Simulation summary

| crystal | system | method | closest Si···H contact, Si of the molecule to H of the surface [Å] |
|---|---|---|---|
| Si(100)-(2×1), with one H on each dimer atom | SiH3Cl adsorbed, 1.18 nm² cell | r2SCAN+rVV10 | 2.71 |